DFT results

- Ga3InSb4 (space group P-43m): r²SCAN+rVV10 density 5.62 g/cm³, energy above competing phases 14 meV/atom, cohesive energy 3.06 eV/atom
- NbTiBa2O6 (space group Fm-3m): DFT-r2SCAN density 6.40 g/cm³, energy above competing phases -3 meV/atom, cohesive energy 6.49 eV/atom, states at Fermi level 0.23 per eV per atom
- Ti2ScN2 (space group P-3m1): r²SCAN+D4 density 4.67 g/cm³, energy above competing phases 119 meV/atom, states at Fermi level 0.53 per eV per atom
- AlIr3Y2 (space group R-3m): DFT-r2SCAN density 12.14 g/cm³, energy above competing phases -20 meV/atom, cohesive energy 6.52 eV/atom, states at Fermi level 0.47 per eV per atom
- SrBrCl (space group Pnma): DFT-r2SCAN density 4.06 g/cm³, cohesive energy 4.13 eV/atom
- Mg3CuO4 (space group I4/mmm): r²SCAN+U+rVV10 density 4.49 g/cm³, energy above competing phases 37 meV/atom
- Mo3W3Mg4O16 (space group P3m1): DFT-r2SCAN density 6.93 g/cm³, energy above competing phases 17 meV/atom, cohesive energy 6.01 eV/atom
- FeBi3O6 (space group Cmc21): r²SCAN+U density 8.38 g/cm³, energy above competing phases 70 meV/atom
- BaLi2GeTe4 (space group I-42m): r²SCAN+rVV10 density 4.81 g/cm³, cohesive energy 3.46 eV/atom
- Ge4Te3Se (space group P63mc): r²SCAN+rVV10 density 5.72 g/cm³, energy above competing phases 7 meV/atom, cohesive energy 3.41 eV/atom
- Pt2PdHgS4 (space group P42/mmc): DFT-r2SCAN density 8.44 g/cm³, energy above competing phases 87 meV/atom, cohesive energy 3.81 eV/atom
- BeCo3Si4 (space group C2/m): DFT-r2SCAN density 5.38 g/cm³, energy above competing phases 46 meV/atom, cohesive energy 4.95 eV/atom, states at Fermi level 0.44 per eV per atom
- Zr2AsP (space group P63/mmc): DFT-r2SCAN density 6.15 g/cm³, energy above competing phases -38 meV/atom, cohesive energy 5.90 eV/atom, states at Fermi level 0.27 per eV per atom
- InGe3P (space group Imm2): r²SCAN+rVV10 density 5.08 g/cm³, energy above competing phases 35 meV/atom, cohesive energy 3.78 eV/atom
- Li4RhPd6P6 (space group Im-3m): DFT-r2SCAN density 6.58 g/cm³, energy above competing phases 49 meV/atom, cohesive energy 3.98 eV/atom, states at Fermi level 0.27 per eV per atom
- MgLa2SiO6 (space group R-3): DFT-PBEsol density 6.47 g/cm³, energy above competing phases 10 meV/atom
- Al3MgSiN5 (space group P21): r²SCAN+rVV10 density 3.24 g/cm³, energy above competing phases 12 meV/atom, cohesive energy 5.75 eV/atom
- Ti6Sb2N (space group P-3m1): DFT-r2SCAN density 6.28 g/cm³, energy above competing phases 40 meV/atom, cohesive energy 5.02 eV/atom, states at Fermi level 0.94 per eV per atom
- RuBaO4 (space group P21/c): DFT-r2SCAN density 4.85 g/cm³, energy above competing phases 2 meV/atom, cohesive energy 5.09 eV/atom
- rock-salt tantalum monocarbide (space group Fm-3m): r²SCAN+rVV10 density 14.50 g/cm³, energy above competing phases -39 meV/atom, cohesive energy 8.75 eV/atom, states at Fermi level 0.30 per eV per atom [experiment: density 14.7 g/cm³ (listed as bulk density), cohesive energy 8.46 eV per atom (NaCl type)]
- B2OS2 (space group R3m): rev-vdW-DF2 density 2.62 g/cm³, energy above competing phases 4 meV/atom
- TiZnCuO4 (space group Imma): DFT-r2SCAN density 5.32 g/cm³, energy above competing phases 41 meV/atom, cohesive energy 5.14 eV/atom
- TaZr6N8 (space group Fm-3m): DFT-r2SCAN density 7.46 g/cm³, energy above competing phases 9 meV/atom, cohesive energy 7.15 eV/atom, states at Fermi level 0.27 per eV per atom
- Dy3GaSn4 (space group P-6): DFT-r2SCAN density 8.42 g/cm³, energy above competing phases 50 meV/atom, states at Fermi level 0.25 per eV per atom